Simulation summary

* aqueous W-O scission with HF as the etching species (WO2(OH)-OWO2OH cluster for WO3), 4 additional explicit waters, etchant concentration 1 mol/L, via initial coordination of the entering group to the metal: PBE0-D3(BJ)/SMD//B3LYP-D4 (remark: this method missed its lab check; the metal has fewer neighbors than in many solids, so may react far more easily than its film; the metal may hold too few waters; ωB97M-V's barriers on metals are below measured ones; forms with a further bridge, which can be much lower, were left out) Gibbs energy barrier at 25 °C (largest rise from the reactants or any minimum reached first) 50.4 kJ/mol, log10 of the Eyring rate per bond in s⁻¹ (25 °C, 1 mol/L of etchant) 4.0
* aqueous Si-O scission with OH⁻ as the etching species (Si(OH)F2-OSiH3 cluster for SiO2), 6 additional explicit H₂O, etchant at 1 mol L⁻¹, alternative pathway (associative) rather than the lowest found: ωB97M-V/C-PCM//B3LYP-D4 (remark: this method missed its lab check) Gibbs energy barrier at 25 °C (largest rise from the reactants or any minimum reached first) 60.5 kJ/mol
* Hf(OH)3-NH2 + H3O⁺ acid hydrolysis reaction (aq, Hf–N cleavage, cluster model of oxidized Hf nitride surface), reactants plus 3 explicit H2O, etchant conc. 1 M, hydrolysis route: LC-ωPBE-D3(BJ)/SMD//B3LYP-D4 (remark: this method missed its lab check; the metal has fewer neighbors than in many solids, so may react far more easily than its film; the metal may hold too few waters; ωB97M-V's barriers on metals are below measured ones) Gibbs energy barrier at 25 °C (largest rise from the reactants or any minimum reached first) 49.3 kJ/mol, log10 of the Eyring rate per bond in s⁻¹ (25 °C, 1 mol/L of etchant) 4.2
* the aqueous cleavage of the Si-O bond of SiF3-OHf(OH)3 (a cluster model of a silicate of Hf) by HF2⁻, 3 further explicit waters, etchant at 1 mol/L, associative path: ωB97M-V/SMD//B3LYP-D4 (remark: this method missed its lab check; the metal has fewer neighbors than in many solids, so may react far more easily than its film; the metal may hold too few waters; forms with a further bridge, which can be much lower, were left out) Gibbs energy barrier at 25 °C (largest rise from the reactants or any minimum reached first) 55.9 kJ/mol, log10 of the Eyring rate per bond in s⁻¹ (25 °C, 1 mol/L of etchant) 3.0
* cleavage of the SiH-Si bond beneath the dimer of the H-capped Si9 cage model of Si(100) by HF2⁻ in water, 3 added explicit waters, c(etchant) = 1 mol/L, along the associative path: LC-ωPBE-D3(BJ)/SMD//B3LYP-D4 (remark: this method missed its lab check) Gibbs energy barrier at 25 °C (largest rise from the reactants or any minimum reached first) 124.3 kJ/mol, log10 of the Eyring rate per bond in s⁻¹ (25 °C, 1 mol/L of etchant) -9.0
* the aqueous cleavage of the Si-O bond of SiF3-OSi(OH)3 (a cluster model of SiO2) by H3PO4, 2 further explicit waters, etchant at 1 mol/L, associative path: LC-ωPBE-D3(BJ)/SMD//B3LYP-D4 (remark: this method missed its lab check; a lower path may exist) Gibbs energy barrier at 25 °C (largest rise from the reactants or any minimum reached first) 45.9 kJ/mol, log10 of the Eyring rate per bond in s⁻¹ (25 °C, 1 mol/L of etchant) 4.8
* water attack on cluster-modeled SiO2 (Si(OH)2F-OSi(OH)3) with Si-O bond rupture in aqueous solution, no extra explicit H2O, [etchant] = 1 M, associative mechanism: ωB97M-V/SMD//B3LYP-D4 (remark: this method missed its lab check) Gibbs energy barrier at 25 °C (largest rise from the reactants or any minimum reached first) 127.2 kJ/mol, log10 of the Eyring rate per bond in s⁻¹ (25 °C, in pure water) -9.5
* the aqueous oxidation of the Si-Si bond of Si(SiH3)2F-SiH3 (a cluster model of silicon) by H2O2 with HF, 3 further explicit waters, etchant at 1 mol/L, its parts already together, multistep oxidation: ωB97M-V/SMD//B3LYP-D4 (remark: this method missed its lab check) Gibbs energy barrier at 25 °C (largest rise from the reactants or any minimum reached first) 87.8 kJ/mol, log10 of the Eyring rate per bond in s⁻¹ (25 °C, 1 mol/L of preassociated etchant) -2.6
* the aqueous cleavage of the Si-N bond of Si(NH2)3-NH2 (a cluster model of silicon nitride) by water (helped by H3PO4), 3 further explicit waters, etchant at 1 mol/L, associative path: PBE0-D3(BJ)/SMD//B3LYP-D4 (remark: this method missed its lab check; ωB97M-V's Si-N barriers are far below those from measured etch rates) Gibbs energy barrier at 25 °C (largest rise from the reactants or any minimum reached first) 33.9 kJ/mol, log10 of the Eyring rate per bond in s⁻¹ (25 °C, 1 mol/L of etchant) 6.9
* aqueous reaction in which the HO2⁻ anion oxidizes the germanium–silicon bond of the SiGe model cluster Ge(GeH3)(SiH3)(OH)-SiH3, with 3 more explicit water molecules and 1 mol dm⁻³ etchant, oxidation in more than one step, not the most favourable route found: PBE0-D3(BJ)/SMD//B3LYP-D4 (remark: this method missed its lab check; ωB97M-V's barriers for Ge and SiGe are far above those from measured etch rates) Gibbs energy barrier at 25 °C (largest rise from the reactants or any minimum reached first) 31.3 kJ/mol
* aqueous H2O2/HF oxidation of the Si-H bond, with Si(SiH3)(OH)2-H as a cluster model of silicon, +3 explicit H2O, [preassociated etchant] = 1 M, stepwise oxidation: ωB97M-V/SMD//B3LYP-D4 (remark: this method missed its lab check; probably too high, as this functional overestimates saddles with a long O-O bond) Gibbs energy barrier at 25 °C (largest rise from the reactants or any minimum reached first) 115.6 kJ/mol, log10 of the Eyring rate per bond in s⁻¹ (25 °C, 1 mol/L of preassociated etchant) -7.5
* NbO(OH)2–ONbO(OH)2 + H3O⁺(aq) (Nb–O acid hydrolysis, Nb2O5 cluster model), reactants plus 3 explicit H2O, etchant conc. 1 M, hydrolysis route: r2SCAN-D4/SMD//B3LYP-D4 (remark: this method missed its lab check; the metal has fewer neighbors than in many solids, so may react far more easily than its film; the metal may hold too few waters; ωB97M-V's barriers on metals are below measured ones; forms with a further bridge, which can be much lower, were left out) Gibbs energy barrier at 25 °C (largest rise from the reactants or any minimum reached first) 28.6 kJ/mol, log10 of the Eyring rate per bond in s⁻¹ (25 °C, 1 mol/L of etchant) 7.8